Computed values

Calculations on the reaction ZnEt2 → ZnEt* + Et* (ZnEt2 = diethylzinc) at a full inhibitor layer of butanethiol (bound by BuSH → C4H9S* + ½ H2; 5.6 per nm²), less one molecule per cell, on bare TiN(100) (1.78 nm² cell) with r²SCAN+rVV10 (remark: other bonds change too; the inhibitors move aside, over an unknown barrier; the reference layer relaxed to a lower form) yield a reacting Zn-C distance at the transition state of 2.25 Å, a reacting Zn-Ti distance at the transition state of 3.24 Å and a reacting C-Ti distance at the transition state of 2.42 Å.